[MACE-MPA-0 (machine-learned potential)] tetragonal BaPdNiAs2 in I-4m2, no. 119, +1% biaxial strain parallel to (110): volume = 21.8 Å³ per atom
[PBEsol] MnBiO4 in Cmcm: energy of formation = -1.33 eV per atom
[SevenNet-l3i5 (machine-learned potential)] Y4AlN5 in R-3m: energy of formation = -1.49 eV per atom
[mBJ] cubic Sr2ZrTiO6 in Fm-3m, no. 225, +1% [111] uniaxial strain: calculated band gap = 3.43 eV